First-principles data

With r²SCAN, we obtain for Ho2Mo2C3 (space group C2/m) a color coordinate L* of 73, an a* (CIELAB colour) of -1, a b* (CIELAB color) of 9 and a C*ab of 9.
Calculations on AgGeTeSe (space group P4mm) with r²SCAN+rVV10 yield a color coordinate L* of 71, an a* (CIELAB colour) of -12, a b* (CIELAB color) of 2 and a C*ab of 12.
With r²SCAN, we obtain for Mg5Rh4Pt (space group P4/mmm) a color coordinate L* of 82, an a* (CIELAB colour) of 1, a b* (CIELAB color) of 5 and a C*ab of 5.
Calculations on Nb2Ru (space group P-3m1) with r²SCAN yield a color coordinate L* of 86, an a* (CIELAB colour) of -1, a b* (CIELAB color) of 3 and a C*ab of 3.
With r²SCAN, we obtain for Sr2Au4In5 (space group Immm) a color coordinate L* of 87, an a* (CIELAB colour) of 0.00, a b* (CIELAB color) of 1 and a C*ab of 1.
Calculations on Sr4LaIn5 (space group P4/mmm) with r²SCAN yield a color coordinate L* of 82, an a* (CIELAB colour) of 4, a b* (CIELAB color) of 0.00 and a C*ab of 4.
With r²SCAN, we obtain for Ti2VCuN (space group P4/mmm) a color coordinate L* of 79, an a* (CIELAB colour) of -2, a b* (CIELAB color) of 4 and a C*ab of 5.
Calculations on Mg3Au2Bi (space group P4/mmm) with r²SCAN yield a color coordinate L* of 92, an a* (CIELAB colour) of 2, a b* (CIELAB color) of 0.00 and a C*ab of 2.